First-principles data

Compound & Space group & Functional & Result & experiment \\
\hline
NiAs-type NiTe & P63/mmc & r2SCAN meta-GGA & inverse volume compressibility 55.3 GPa & bulk modulus 103 GPa \\
tetragonal hexalithium disilicate & P$\bar{4}$2$_1$m, no. 113 & r2SCAN meta-GGA & 3p-projected electron count per Si site in the occupied bands 0.9; centre of gravity of the occupied Si 3p states with respect to the top of the valence band -3.64 eV; 2p-projected electron count per O site in the occupied bands 5.3; centre of gravity of the occupied O 2p states with respect to the top of the valence band -2.05 eV & - \\
Ca2ScAg2 & P4/mbm & r2SCAN meta-GGA & wavelength of the reflectance dip 690 nm; R$_{min}$ at the reflectivity dip 63 % & - \\
monoclinic Ir1 Pd6 Ta2 & C2/m, no. 12 & r2SCAN meta-GGA & ω$_p$ 3.45 eV; root-mean-square Fermi velocity 3.66 ×10⁵ m/s; resistivity–mean free path product (ρλ) 16.5 ×10⁻¹⁶ Ω m²; min. plasma freq. 2.99 eV; maximum plasma energy ħω_p 3.70 eV; product of bulk resistivity and mean free path (ρ$_{0λ}$) along the optimal axis 14.8 ×10⁻¹⁶ Ω m² & - \\
hexagonal Al1 Sb3 Ti5 & P6$_3$/mcm, no. 193 & r2SCAN meta-GGA & mean atomic volume 17.9 Å³/atom & - \\
NbSe2I2 & C2/m & r2SCAN+rVV10 shifted to the HSE06 gap & refractive index extrapolated to infinite wavelength 2.70; ε$_∞$ 7.32; RI at 589 nm 3.02; birefringence Δn at long wavelengths 0.297; Δn(589 nm) 0.488; optical absorption edge at 1 μm⁻¹ (direct transitions only) 1.93 eV & - \\
orthorhombic As4 Fe1 & C222$_1$, no. 20 & r2SCAN meta-GGA & elastic stiffness constant C$_{11}$ 267 GPa; elastic stiffness constant C$_{12}$ 69.1 GPa; elastic stiffness constant C$_{13}$ 34.1 GPa; elastic stiffness constant C$_{22}$ 219 GPa; elastic stiffness constant C$_{23}$ 30.2 GPa; elastic stiffness constant C$_{33}$ 250 GPa & - \\
tetragonal Bi1 O6 Sr2 Ta1 & P4mm, no. 99 & r2SCAN meta-GGA & in-plane (ab) hole effective mass 7.4 m_e; effective hole mass along the crystallographic c axis 0.16 m_e & - \\
monoclinic Ba1 Bi1 Rh1 & C2/m, no. 12 & r2SCAN+rVV10 & maximum ρλ over the transport axes 46.7 ×10⁻¹⁶ Ω m² & - \\
AuIn2 & C2/m & r2SCAN meta-GGA & L* 89; redness (a*) -1; b* -2; chroma C* 2 & - \\
tetragonal Hf1 Rh4 Y3 & P4/mmm, no. 123 & r2SCAN meta-GGA & wavelength of the reflectance dip 440 nm; R$_{min}$ at the reflectivity dip 33 % & - \\
orthorhombic Al1 F5 Li2 & Cmcm, no. 63 & r2SCAN meta-GGA & average atomic basin volume of lithium from Bader analysis 3.1 Å³; average atomic basin volume of aluminum from Bader analysis 3.0 Å³; average atomic basin volume of fluorine from Bader analysis 15.3 Å³ & - \\
orthorhombic Cu1 La2 S5 Sc1 & Cmc2$_1$, no. 36 & r2SCAN meta-GGA & elastic stiffness constant C$_{44}$ 33.0 GPa; elastic stiffness constant C$_{55}$ 49.5 GPa; elastic stiffness constant C$_{66}$ 39.9 GPa & - \\
monoclinic Ag1 In1 O5 Se1 & C2/c, no. 15 & r2SCAN meta-GGA & average atomic basin volume of silver from Bader analysis 19.3 Å³; average atomic basin volume of indium from Bader analysis 12.2 Å³; average atomic basin volume of selenium from Bader analysis 8.3 Å³; average atomic basin volume of oxygen from Bader analysis 14.5 Å³ & - \\
tetragonal Br2 Te1 Tl4 & I$\bar{4}$2d, no. 122 & r2SCAN shifted to the HSE06 gap + spin-orbit coupling & refractive index extrapolated to infinite wavelength 2.99; ε$_∞$ 8.96; RI at 589 nm 3.83; birefringence Δn at long wavelengths 0.141; Δn(589 nm) 0.301; optical absorption edge at 1 μm⁻¹ (direct transitions only) 1.51 eV & - \\
ScZnAlSn & Pmmm & r2SCAN meta-GGA & DOS(E$_F$) 0.39 per eV per atom & - \\
monoclinic Ca1 Cu2 F6 & C2/m, no. 12 & r2SCAN meta-GGA & elastic stiffness constant C$_{44}$ 29.5 GPa; elastic stiffness constant C$_{55}$ 26.2 GPa; elastic stiffness constant C$_{66}$ 7.4 GPa; elastic stiffness constant C$_{15}$ 1.4 GPa; elastic stiffness constant C$_{25}$ 11.4 GPa; elastic stiffness constant C$_{35}$ -5.1 GPa & - \\
monoclinic Cs2 Np1 Pb2 S6 & C2/m, no. 12 & r2SCAN+rVV10 & largest on-site spin moment (sphere-integrated) 1.74 μ_B & - \\
hexagonal C2 Mg1 S1 Sc4 & P$\bar{6}$m2, no. 187 & r2SCAN meta-GGA & saturation magnetization 0.059 T; spin polarization ratio at the Fermi level 0.0 % & - \\
orthorhombic V3 W1 & Cmcm, no. 63 & r2SCAN meta-GGA & DOS(E$_F$) 1.07 per eV per atom & - \\
hexagonal As2 Ir1 Zr6 & P$\bar{6}$2m, no. 189 & r2SCAN meta-GGA & minimum Zr–Ir interatomic distance 2.66 Å; minimum Zr–As interatomic distance 2.86 Å & - \\
BaMnAgAs2 & I-4m2 & r2SCAN meta-GGA & maximum ρλ over the transport axes 49.2 ×10⁻¹⁶ Ω m²; transport spin polarisation 100 % & - \\
orthorhombic Ga1 Pd2 Sr2 Zn1 & Ibam, no. 72 & r2SCAN meta-GGA & magnitude of C$_Q$(Pd) 24.9 MHz; Pd NQR frequency ν$_{NQR}$ (highest line) 6.67 MHz; main component V$_{zz}$ of the EFG tensor at Zn -0.45 ×10²¹ V/m²; asymmetry parameter of the electric field gradient at Zn 0.08; magnitude of C$_Q$(Zn) 1.33 MHz; Zn NQR frequency ν$_{NQR}$ (highest line) 0.398 MHz & - \\
orthorhombic Bi1 In1 Te1 & Pnma, no. 62 & r2SCAN+rVV10 & linear pressure coefficient of E$_g$ -299 meV/GPa; calculated band-gap deformation potential dE_g/d ln V 6.39 eV; inverse volume compressibility 21.4 GPa & - \\